Calculated properties

Gd3RbTl2S6 (C2/m) / PBEsol+U+SOC (remark: doubtful: it includes the strain energy of another functional's geometry) / ΔH_mix relative to GdTlS2 (R-3m) and GdRbS2 (R-3m): -2.670 meV per atom